compound & symmetry & case & theory & atomic RMSD from ideal lattice sites [angstrom] & largest principal strain against the perfect crystal at equal volume (in any cell, uncertain by up to 2 points) [%] \\
\hline
HfN & Fm-3m & randomly placed Cl atoms on N sites, 5.8 per 100 lattice sites, or 12% of the N sites & DFT (PBEsol) & 0.16 & 0.6 \\